Zr3Ni6As5 (Pmmn); r2SCAN; Ni–As nearest-neighbor distance: 2.27 Å; Zr–As nearest-neighbor distance: 2.78 Å